Compound	Space group	Case	Method	Remark	Result
α-silicon nitride	#159	substitutional Nb impurity at the Si site (Nb$_{Si}$), on the 6c site with 4 N neighbours at a mean 1.74 Å	DD-RSH-CAM	a further charge may be stable; this method missed its lab check	highest stable defect charge state 1 e
the gas-phase reaction Sn(tBu)(NMe2)3 + NH3 → Sn(NH2)(NMe2)3 + isobutane	-	-	CCSD(T)//PBE0-D3(BJ)	not checked against measurements	298 K reaction enthalpy -24.5 kJ/mol
TiSi$_2$ (titanium disilicide)	#70	Cl interstitial (Cl$_{i}$), most stable site, Cl takes a site of Si and pushes that atom out, Cl next to 5 Ti and 10 Si, host Si displaced off the lattice sites, Cl taken from HCl with release of H2	DFT (r2SCAN)	not checked against measurements	dissolution energy neglecting zero-point vibrations 4.36 eV; zero-point-corrected energy of solution ΔE$_{sol}$ 4.35 eV
electron-induced heterolysis of gas-phase Ir(CO) into the Ir anion and the CO cation	-	-	r2SCAN-D4//ωB97X-D3(BJ)	not checked against measurements	0 K thermochemical limit for the reaction 15.38 eV
decomposition of surface-bound MoCl$_5$ to surface-bound MoCl$_4$ and Cl on Mo(110) with 10.7 coadsorbed H atoms per nm²	-	1.12 nm² cell	r2SCAN+rVV10//rev-vdW-DF2	the same calculation in rev-vdW-DF2 missed its lab check on clean surfaces' barriers; the layer rearranges into a higher form than its reference, and a lower one may exist; an adsorbed state may be short-lived; it may split as it lands; a ligand has nearly left the adsorbed molecule; the saddle has no imaginary mode on a rigid slab	transition-state energy relative to the adsorbed reactant 0.03 eV
cubic Y2O3	Ia-3	interstitial O, charge +1, spin 1/2, about C1 symmetry, nucleus: O with 4 Y at 2.26 to 2.37 Å, 3.75 Å from the atom with the most spin	PBEsol on HSE06 geometries	-	isotropic ¹⁷O HFCC -1.81 MHz; anisotropic ¹⁷O hyperfine coupling constant b (A∥ = a + 2b) -4.25 MHz; ¹⁷O quadrupolar coupling constant C$_Q$ -0.52 MHz; Voronoi atomic spin population ρ 0.027 electrons
gas-phase reaction V(OEt)4 → V(OEt)3 + OEt	-	-	a collision-limit estimate on ωB97M(2)//PBE0-D3(BJ)	not checked against measurements	log10(k∞,max/s⁻¹) at 200 °C -18.8; log10(k∞,max/s⁻¹) at 300 °C -11.9; log10(k∞,max/s⁻¹) at 400 °C -7.0
TaCl$_5$ on the pristine trigonal α-quartz SiO$_2$ (0001) surface closed by siloxane bridges	-	coverage 0.70 per nm², intact	r2SCAN+rVV10	not checked against measurements	E$_{ad}$ (negative values indicate attraction to the surface) -0.42 eV
gas-phase ion-pair formation e⁻ + Ni(dmamp)2 → Ni(dmamp)⁻ + dmamp⁺ (rearranged) + e⁻	-	dmamp: 1-dimethylamino-2-methyl-2-propoxo	B2GP-PLYP-D3(BJ)//ωB97X-D3(BJ)	not checked against measurements; a ground state's spin is unsure; an electronic state is unsure	0 K thermochemical limit for the reaction 9.44 eV
one Ta adatom on free-standing monolayer h-BN with a four-atom hole (one N and its three neighbours) whose 6 rim atoms are replaced by O	-	-	RPBE on r2SCAN+rVV10 geometries	not checked against measurements	through-sheet diffusion barrier from where the atom lands 0.98 eV; energy barrier for passing through the monolayer from its lowest-energy site 0.91 eV
OSG (SiCOH) with a Si-CH$_2$-Si to Si-O-Si ratio of 1:3 (Si$_{32}$C$_{16}$O$_{48}$H$_{32}$ cell)	-	reaction Si-O + HBr → Si-Br + H-O of one molecule with one Si-O bond, at one 1.62 Å bond picked as typical, with the attacked Si bonded to 4 O, and the leaving O to 2 Si at an angle of 136° to the bond, at the transition state	r2SCAN+rVV10	the glass is a bond-switching model; the attacked bond doesn't fully break	ν$_{imag}$ (rest of the glass frozen) 50 cm-1; distance between the attacked Si and the leaving O 1.81 Å; distance of the molecule's bromine atom from the attacked silicon atom 2.71 Å; distance between the attacking molecule's bromine and the transferring hydrogen 2.44 Å; distance between the leaving O and the transferred H 0.98 Å
single ruthenium adatom on W(110) whose surface layer is a quarter Ti	-	-	transition-state theory on r2SCAN+rVV10	not checked against measurements; the added element's arrangement is assumed	per-path rate constant for hopping in the lowest-barrier direction at 25 °C 2.2e-07 s⁻¹; per-path rate constant for hopping in the lowest-barrier direction at 100 °C 0.0014 s⁻¹; per-path rate constant for hopping in the lowest-barrier direction at 250 °C 33 s⁻¹; per-path rate constant for hopping in the lowest-barrier direction at 400 °C 8600 s⁻¹